First-principles data

At the r2SCANh level, Cs2PtAu2C4N4 (C2/m) shows a volume of 26.2 Å³ per atom.
At the PBE+U level, VCsO2 (Pnma) shows an energy of formation of -2.11 eV per atom.